{"compound": "CHF3 adsorbate on a fluorinated m-HfO2(-111) slab, 18.3 F atoms/nm²", "system": "coverage 0.76 per nm², intact", "method": "r2SCAN+rVV10", "remark": "the surface is metastable, as it has a lower form", "surface deformation energy [eV]": 0.12, "ΔE_def of the adsorbate [eV]": 0.05, "interaction energy (E_int) of the distorted fragments, adsorbate and surface [eV]": -0.60, "non-local van der Waals contribution to the adsorption energy [eV]": -0.24, "zero-point energy change upon adsorption (ΔZPE) [eV]": 0.03, "ω_max of the adsorbate (harmonic) [cm-1]": 3151}
{"compound": "Ti(NMe2)4 adsorbed on Si(100)-(2×1), with one Cl on each dimer atom", "system": "coverage 0.85 per nm², intact", "method": "r2SCAN+rVV10", "remark": "the gap nearly closes, so it's sensitive to the cell and method", "surface deformation energy [eV]": 0.00, "ΔE_def of the adsorbate [eV]": 0.02, "interaction energy (E_int) of the distorted fragments, adsorbate and surface [eV]": -0.60, "non-local van der Waals contribution to the adsorption energy [eV]": -0.45}